When hcp zinc metal (no spin) is calculated with r2SCAN, the heat of formation is 0.00 eV/atom. When orthorhombic lead bismuth niobate (PbBi2Nb2O9) [Cmc2_1, No. 36] is calculated with r²SCAN+rVV10, the Wad on Ag(001) (r²SCAN+rVV10) is 0.90 J/m^2. We ran r²SCAN+rVV10 on a rhenium(0001)/disilicon dinitride oxide (010) junction, fit 3 and found that its smallest cross-interface atomic separation is 2.00 Å and its interface dipole is -0.358 eV. We ran r²SCAN+rVV10 with HSE06 band edges on antimony telluride (0001) with a Li2CeP2(0001) overlayer and found that its VBM of Li2CeP2 relative to Sb2Te3 is -0.224 eV and its CBM of Li2CeP2 relative to Sb2Te3 is 1.00 eV.